{"formula": "C8H6N2O2S4", "sg": "P-1", "xc": "r2SCAN+D3(BJ)", "theoretical band-gap energy [eV]": 1.3}
{"formula": "tetragonal intermetallic Ta3Cu4", "sg": "I4/mmm", "xc": "SCAN", "theoretical band-gap energy [eV]": 0.0}
{"formula": "monoclinic hafnium cobalt nickel silicide Hf2CoNi3Si4", "sg": "Cm", "case": "+1.5% [001]/[010] shear strain", "xc": "PBEsol", "theoretical band-gap energy [eV]": 0.0}
{"formula": "triclinic lithium tin iodide Li2SnI4", "sg": "P-1", "case": "ordered, space group P-1", "xc": "HSE12", "theoretical band-gap energy [eV]": 3.1}
{"formula": "trigonal hafnium niobium tin sulfide HfNbSnS6", "sg": "P312", "xc": "PBEsol+DMFT", "theoretical band-gap energy [eV]": 0.0}
{"formula": "triclinic C3H6N8", "sg": "P-1", "xc": "r2SCAN+D3(BJ)-ATM", "theoretical band-gap energy [eV]": 4.3}
{"formula": "triclinic C18H16Cl2N4O2S2", "sg": "P-1", "xc": "rVV10", "theoretical band-gap energy [eV]": 2.2}
{"formula": "rhombohedral magnesium chromium vanadium sulfide MgCr3VS8", "sg": "R3m", "xc": "HSE06", "theoretical band-gap energy [eV]": 0.8}
{"formula": "orthorhombic titanium palladium gallium antimonide Ti2Pd2GaSb", "sg": "Ama2", "case": "at p = 5 GPa", "xc": "PBEsol", "theoretical band-gap energy [eV]": 0.6}
{"formula": "hexagonal gadolinium cobalt telluride Gd6CoTe2", "sg": "P-62m", "case": "-1% uniaxial deformation along [0001]", "xc": "PBEsol+DMFT", "remark": "4f levels left out", "theoretical band-gap energy [eV]": 0.0}
{"formula": "LiFeSn2O6", "sg": "R3", "case": "spins up-up-down", "xc": "PBEsol+U", "theoretical band-gap energy [eV]": 2.1}
{"formula": "ZnMoN2", "sg": "P63mc", "xc": "WC", "theoretical band-gap energy [eV]": 0.0}
{"formula": "cubic In", "sg": "Pm-3n", "xc": "HSE06", "theoretical band-gap energy [eV]": 0.0, "lab value": "In (I4/mmm): band gap 0 eV (a metal, no gap)"}
{"formula": "hexagonal intermetallic NbMnAl", "sg": "P63/mmc", "case": "↑↓↑↓ spin stacking of (0001) planes", "xc": "HSE06", "theoretical band-gap energy [eV]": 0.0}
{"formula": "ReO3-type F3Sc", "case": "-3% uniaxial deformation along [110]", "xc": "GW (G0W0@LDA)", "theoretical band-gap energy [eV]": 11.2}
{"formula": "monoclinic hafnium zirconium nitride HfZr3N4", "sg": "C2/m", "case": "+1.5% uniaxial deformation along [100]", "xc": "SCAN", "theoretical band-gap energy [eV]": 0.0}
{"formula": "monoclinic tungsten aluminum oxide WAlO4", "sg": "C2/m", "xc": "r2SCAN0", "theoretical band-gap energy [eV]": 3.3}
{"formula": "orthorhombic hafnium zirconium oxide Hf3ZrO8", "sg": "Amm2", "case": "+2% equibiaxial strain in (001)", "xc": "HSE06", "theoretical band-gap energy [eV]": 5.7}
{"formula": "trigonal S2Se5TeZr4", "sg": "P3m1", "case": "+0.75% equibiaxial strain in (0001)", "xc": "sX-LDA", "theoretical band-gap energy [eV]": 0.0}
{"formula": "rhombohedral strontium cobalt germanide Sr2CoGe", "sg": "R3m", "case": "-2% uniaxial deformation along [0001]", "xc": "HSE06", "theoretical band-gap energy [eV]": 0.0}
{"formula": "tetragonal intermetallic TaMoCo5Cu", "sg": "P4/mmm", "xc": "PBEsol+DMFT", "theoretical band-gap energy [eV]": 0.0}
{"formula": "cubic titanium iron nitride Ti7FeN2", "sg": "Fm-3m", "xc": "AM05", "remark": "not the ground state", "theoretical band-gap energy [eV]": 0.0}
{"formula": "orthorhombic I", "sg": "Cmce", "xc": "LDA", "theoretical band-gap energy [eV]": 0.6, "lab value": "band gap 1.3 eV"}
{"formula": "Na2Y2SbCl5", "sg": "I4/mmm", "case": "at 1 GPa", "xc": "GW (G0W0@HSE06)", "theoretical band-gap energy [eV]": 1.4}